With r²SCAN+rVV10, we obtain for the band of the symmetric N-H stretch of NH2 bonded to two Mo (2 modes per cell) at the reacting site after the step N2H4 → NH2* + NH2* (N2H4 dissociates at its N-N bond) on clean Mo(110) (1.1 nm² cell) (remark: such values missed their lab check in r2SCAN+rVV10; the product may have lower forms) an ω_harm (intensity-weighted mean) of 3403 cm⁻¹, a fundamental frequency in the Morse oscillator model of 3234 cm⁻¹ and a ν̃_harm with H replaced by ²H of 2458 cm⁻¹.
Calculations on the band of the bend of OH bonded to three Al (the 2nd highest in wavenumber of 4 such; one mode per cell) at the reacting site after the step O-H* + SiMe3(NMe2) → O-SiMe3* + HNMe2 on hydroxylated α-Al2O3(1-102) with terminal and bridging OH densities of 4.1 and 4.1 nm⁻² (1.2 nm² cell) with DFT (PBEsol) (remark: such values missed their lab check in r2SCAN+rVV10; the product may have lower forms) yield a vibrational frequency in the harmonic approximation of 1215 cm⁻¹.
With r²SCAN+rVV10, we obtain for the band of the bend of OH bonded to two Zn (the lower in wavenumber of 2 such; one mode per cell) at the reacting site after the step O-H* + MoO2Cl2 → O-MoO2Cl* + HCl on amorphous InGaZnO4 with 6.9 OH per nm² (1.2 nm² cell) (remark: such values missed their lab check in r2SCAN+rVV10; one small patch, and a learned potential made the glass; the product may have lower forms) a vibrational frequency in the harmonic approximation of 616 cm⁻¹ and a ν̃_harm with H replaced by ²H of 453 cm⁻¹.
With rev-vdW-DF2, we obtain for the band of the C-C stretch of CH3 bonded to C (mixed with the antisymmetric N-C stretch of CH2 bonded to C and N; the highest in wavenumber of 3 such; one mode per cell) at the reacting site after the step O-H* + SiMe3(NEt2) → O-SiMe2(NEt2)* + CH4 on α-cristobalite SiO2(101) with 4.9 single silanols per nm² (1.6 nm² cell) (remark: such values missed their lab check in r2SCAN+rVV10; the product may have lower forms) a vibrational frequency in the harmonic approximation of 1050 cm⁻¹.
With rev-vdW-DF2, we obtain for the band of the antisymmetric deformation of CH3 bonded to two Ru (mixed with the umbrella of CH3 bonded to two Ru; the higher in wavenumber of 2 such; one mode per cell) at the reacting site after the step AlMe3 → AlMe2* + Me* on bare Ru(0001) (1.0 nm² cell) (remark: such values missed their lab check in r2SCAN+rVV10; the product may have lower forms) a vibrational frequency in the harmonic approximation of 1457 cm⁻¹.
Calculations on the band of the O-C stretch of CH3 bonded to O (one mode per cell) at the reacting site before the step OMe* + H* → MeOH (earlier: MeOH dissociates at a bond to H) on clean Rh(111) (1.0 nm² cell) with rev-vdW-DF2 (remark: such values missed their lab check in r2SCAN+rVV10) yield a vibrational frequency in the harmonic approximation of 979 cm⁻¹.
With r²SCAN+rVV10, we obtain for the band of the Ge-H stretch of GeH bonded to three Ge (2 modes per cell) at the reacting site after the step B2H6(g) → BH3* + BH3(g) (at two bonded surface atoms (bare Ge and bare Ge)) on Ge(110) covered with hydrogen except at the reacting site (1.4 nm² cell) (remark: the product may have lower forms) an ω_harm (intensity-weighted mean) of 2056 cm⁻¹, a fundamental frequency in the Morse oscillator model of 1975 cm⁻¹ and a ν̃_harm with H replaced by ²H of 1464 cm⁻¹.
With rev-vdW-DF2, we obtain for the band of the antisymmetric Mo-O stretch of O bonded to La and Mo (2 modes per cell) at the reacting site after the step MoO2Cl2 → MoO2Cl* + Cl* on uncovered hexagonal La2O3(0001) (1.2 nm² cell) (remark: such values missed their lab check in r2SCAN+rVV10; the product may have lower forms) an ω_harm (intensity-weighted mean) of 815 cm⁻¹.
Calculations on the band of the Mo-O stretch of O bonded to Mo and Ti (one mode per cell) at the reacting site before the step MoO2Cl* → MoO2* + Cl* (earlier: MoO2Cl2 dissociates at its bond to Cl) on bare (101) facet of anatase-phase TiO2 (1.2 nm² cell) with DFT (PBEsol) (remark: such values missed their lab check in r2SCAN+rVV10) yield a vibrational frequency in the harmonic approximation of 865 cm⁻¹.
Calculations on the band of the bend of NH bonded to Ru and Si (mixed with the bend of NH bonded to two Si; rock of CH2 bonded to two C; the lower in wavenumber of 2 such; one mode per cell) at the reacting site after the step N-H* + Ru(EtCp)(dmpd) → N-Ru(EtCp)* + Hdmpd (dmpd = 2,4-dimethylpentadienyl) on β-Si3N4(0001) with 6.0 NH2 and 6.0 NH per nm² (1.5 nm² cell) with rev-vdW-DF2 (remark: such values missed their lab check in r2SCAN+rVV10; the product may have lower forms) yield a vibrational frequency in the harmonic approximation of 761 cm⁻¹.
Calculations on the band of the Mo-N stretch of N bonded to two C and Mo (mixed with the skeletal bend at Mo bonded to three N and Si; symmetric N-C stretch of CH3 bonded to N; one mode per cell) at the reacting site after the step Si-H* + Mo(NtBu)2(NMe2)2 → Si-Mo(NtBu)2(NMe2)* + HNMe2 on Si(100)-(2×1):H with one H bonded to each Si of every dimer (1.2 nm² cell) with DFT (PBEsol) (remark: the product may have lower forms) yield a vibrational frequency in the harmonic approximation of 574 cm⁻¹.
With HSE06 at r²SCAN's lattice, we obtain for the Mg_Si–S_C pair in 4H-SiC (4H polytype, charge 0, C3v symmetry, local vibrational mode: the 2nd highest of 3, mostly of atoms other than the defect's Mg, 2-fold degenerate, in a phonon gap) (remark: its lab check passed, but had no case like this) a vibrational frequency in the harmonic approximation of 718 cm⁻¹.
Calculations on the Al_Zn–N_Te pair in Te1 Zn1 (space group F-43m) (charge 0, C3v symmetry, local vibrational mode: the 2nd highest of 4 found about its light atoms, 2-fold degenerate) with RPBE at r²SCAN's lattice (remark: further local modes may be missing) yield a harmonic frequency calculated in the 64-atom host supercell with one k-point of 438 cm⁻¹.
With rev-vdW-DF2, we obtain for the band of the antisymmetric Si-C stretch of CH3 bonded to Si (mixed with the rock of CH3 bonded to Si; skeletal bend at Si bonded to two C, N and O; one mode per cell) at the reacting site after the step SiMe2(NMe2)2 → SiMe2(NMe2)* + NMe2* on clean (-111) facet of m-HfO2 (1.3 nm² cell) (remark: such values missed their lab check in r2SCAN+rVV10; the product may have lower forms) a vibrational frequency in the harmonic approximation of 784 cm⁻¹.
Calculations on the band of the in-plane vibration of H bonded to three Ir (the lower in wavenumber of 2 such; one mode per cell) at the reacting site after the step SiHMe3 → SiMe3* + H* on clean Ir(111) (1.0 nm² cell) with DFT (PBEsol) (remark: such values missed their lab check in r2SCAN+rVV10; the product may have lower forms) yield a vibrational frequency in the harmonic approximation of 665 cm⁻¹.
Calculations on a vacancy of S next to interstitial H in zinc-blende ZnS (space group F-43m) (charge +1, C2v symmetry, local vibrational mode: the 2nd highest of 3, a bend or wag of H across its bonds to Zn and Zn) with RPBE at r²SCAN's lattice yield a harmonic frequency calculated in the 64-atom host supercell with one k-point of 805 cm⁻¹.